Formula & Space group & Case & Functional & Remark & Result \\
\hline
bare tetragonal SrTiO3(001), TiO2-ended & - & ordered monolayer of the phosphonic acid C12H27O3P (R-PO(OH)2 → RPO3H* + H*, R = dodecyl, H* on a surface anion), 4.95 molecules per square nanometre, with 3 in the computational cell & BEEF-vdW on rev-vdW-DF2 geometries & not checked against measurements; a proton has passed between the heads, so the equation gives their average form & reaction energy per molecule (from the uncoated surface and the gas, negative if favourable) -2.63 eV \\
Ga at the Al site near the cation-terminated In$_{0.5}$Ga$_{0.5}$As(001) interface with Al$_2$O$_3$ on top & - & 6.0 Å into the amorphous Al2O3 from interface 2, the lower cation-terminated (001) face of In0.5Ga0.5As against Al2O3, at a site bonded to 5 O & HISS & one site in one model; shallow levels aren't counted & stable charge across the gap of In0.5Ga0.5As 0.00 e \\
a Si dangling bond (backed by two O and one Si) near the interface of SiO2 on Si(111) & - & 1.4 Å into the amorphous SiO2 from interface 1, total charge 0, reaction: Si-H + H2O → Si-OH + H2 & r²SCAN+rVV10 + transition-state theory with a kT/h prefactor & one path at one site in one model; not checked against measurements & log10 of the zero-point-corrected forward rate per second (at 125 °C) -5.1; log10 of the zero-point-corrected forward rate per second (at 400 °C) 2.5; log10 of the zero-point-corrected reverse rate per second (at 125 °C) -14.1; log10 of the zero-point-corrected reverse rate per second (at 400 °C) -2.8 \\
tetragonal lead(II) titanate & P4mm, no. 99 & substitutional rhodium on the titanium site (RhTi) & DD-RSH-CAM & a charge may not be stable & highest stable charge 3 e \\